Computed values

DFT (r2SCAN) run on La₂Rh₂Al [C2/c, No. 15] finished: average interband dielectric loss factor ε″ over the 800–2500 nm band = 41